Simulation summary

YNi3Zn2 (Cmmm, no. 65) | r2SCAN meta-GGA | bulk modulus 134 GPa
Sr2CoHfO6 (P4/mmm, no. 123) | HSE06 hybrid DFT | sizes of the largest moments within atomic spheres (Co) 2.59 μB | sizes of the largest moments within atomic spheres (O) 0.11 μB
Ba2Ag5Zn3 (P-4m2, no. 115) | r2SCAN meta-GGA | states at the Fermi level per eV per atom of its element (Ba 5d) 0.63 | states at the Fermi level per eV per atom of its element (Ag 4d) 0.030 | states at the Fermi level per eV per atom of its element (Zn 3d) 0.004
BaAc2NpN5 (Immm, no. 71) | r2SCAN meta-GGA | energy of formation -1.24 eV/atom
PrPmO2(O2) (Cm, no. 8) | HSE06 hybrid DFT (remark: 4f levels left out) | computed band gap 5.25 eV
KAuNpTe3 (Cmcm), 237Np Mössbauer spectrum | r²SCAN+rVV10 | isomer shift against NpAl2 (Np) 10 mm/s
Ag3GaAl2 (Pmmn, no. 59) | r2SCAN meta-GGA | bulk modulus 97 GPa
Y6PS5 (C2/m, no. 12) | r2SCAN meta-GGA | absorption of a small sphere in water (400 to 700 nm) 51 μm²/μm³ | absorption of a small sphere in water (700 to 1350 nm) 3.5 μm²/μm³
Ca2Rh4InAs3 (P-4m2) | r2SCAN meta-GGA | reflectance (450 nm) 44 % | reflectance (550 nm) 53 % | reflectance (633 nm) 57 % | reflectance (650 nm) 58 %
RbLiNd2S4 (Cmcm, no. 63) | r²SCAN+rVV10 | nearest neighbours (Li–S) 2.39 Å | nearest neighbours (Nd–S) 2.81 Å | nearest neighbours (Rb–S) 3.31 Å
Y2AgAu3Ga4 (P-4m2) | r2SCAN meta-GGA | permittivity at 633 nm (ε1) -5.1 | permittivity at 633 nm (ε2) 14
Ce2BiH3 (C2/m, no. 12) | r2SCAN meta-GGA | mean Bader basin volume (Ce) 21.5 Å³ | mean Bader basin volume (Bi) 41.0 Å³ | mean Bader basin volume (H) 8.9 Å³
BaVSeS2 (Amm2) | r2SCAN meta-GGA | density 4.69 g/cm³
Sr4Al3Ge (Pmm2) | r2SCAN meta-GGA | mean Bader basin volume (Sr) 23.5 Å³ | mean Bader basin volume (Al) 39.8 Å³ | mean Bader basin volume (Ge) 45.4 Å³
BaH2Cl4 (Fddd, no. 70) | HSE06 hybrid DFT | computed least direct gap 6.99 eV | computed band gap with spin-orbit coupling 6.92 eV
La4IrPt (C2/m, no. 12) | r2SCAN meta-GGA | electrons per atom (filled shells, Pt 5d) 8.8 | band centre from the Fermi level (filled shells, Pt 5d) -3.77 eV
Ba2ScPt4Sn3 (P-4m2, no. 115) | r2SCAN meta-GGA | mean Bader charge (Ba) 1.28 e | mean Bader charge (Sc) 1.56 e | mean Bader charge (Pt) -1.34 e | mean Bader charge (Sn) 0.41 e
SrHfPt (P4/nmm, no. 129) | r2SCAN meta-GGA | states at the Fermi level per eV per atom of its element (Sr 4d) 0.65 | states at the Fermi level per eV per atom of its element (Hf 5d) 0.98 | states at the Fermi level per eV per atom of its element (Pt 5d) 0.13
NaAg2RuBr8 (P2/m, no. 10) | HSE06 hybrid DFT | computed band gap 0.00 eV
C15H10ClFO3S (P-1, no. 2) | r²SCAN+rVV10 | quadrupole coupling size (Cl) 69.4 MHz | highest NQR line (Cl) 34.8 MHz | field gradient Vzz (F) 27.3 ×10²¹ V/m² | field gradient's asymmetry (F) 0.22
SrMg9Pd3 (C2/m, no. 12) | r2SCAN meta-GGA | mean Bader charge (Sr) 1.25 e | mean Bader charge (Mg) 1.10 e | mean Bader charge (Pd) -3.71 e
LiSrTeI (R-3m, no. 166) | r²SCAN+rVV10 | field gradient's asymmetry (Te) 0.00 | field gradient Vzz (I) -0.43 ×10²¹ V/m² | field gradient's asymmetry (I) 0.00 | quadrupole coupling size (I) 7.22 MHz | highest NQR line (I) 2.17 MHz
C14H8N2O4 (Pc, no. 7) | r²SCAN+SOC | r2SCAN gap with the coupling 2.90 eV
Cs2IrO2F4 (C2/m) | HSE06 hybrid DFT | computed band gap 1.81 eV
Y2MgMnC (P4/mmm, no. 123) | r2SCAN meta-GGA | largest spin moment within a sphere 2.95 μB
NiGa2GeO6 (C2/c, no. 15) | r²SCAN+U | elastic constant (C11) 320 GPa | elastic constant (C12) 110 GPa | elastic constant (C13) 129 GPa | elastic constant (C22) 310 GPa | elastic constant (C23) 134 GPa | elastic constant (C33) 353 GPa
MgAg8 (I4/mmm) | r2SCAN meta-GGA | absorption of a small sphere in water (400 to 700 nm) 49 μm²/μm³ | absorption of a small sphere in water (700 to 1350 nm) 0.51 μm²/μm³
EuPtIn4 (Cmcm, no. 63) | r2SCAN meta-GGA | largest spin moment within a sphere 6.84 μB
V2Pd5Au (Pbam, no. 55) | r2SCAN meta-GGA | states at the Fermi level per eV per atom of its element (V 3d) 1.55 | states at the Fermi level per eV per atom of its element (Pd 4d) 0.27 | states at the Fermi level per eV per atom of its element (Au 5d) 0.078
CuNiS2 (I-42d, no. 122) | HSE06 hybrid DFT | computed least direct gap 0.62 eV
C12H17KO (P21, no. 4) | r²SCAN+rVV10 | gap slope with pressure -201 meV/GPa | computed gap slope with log volume 1.66 eV | computed least direct gap slope with log volume 1.62 eV | hydrostatic bulk modulus 8.3 GPa
Tb6CoTe2 (Pmc21, no. 26) | r²SCAN+rVV10 (remark: 4f levels left out) | states at Fermi level with spin-orbit coupling 0.82 per eV per atom